| compound | space group | method | remark | highest phonon wavenumber at q = 0 (without LO–TO splitting) [cm^-1] |
|---|---|---|---|---|
| Li2TlMnBr6 | P-1 | PET-OMat-S (machine-learned potential) | without LO-TO splitting | 288 |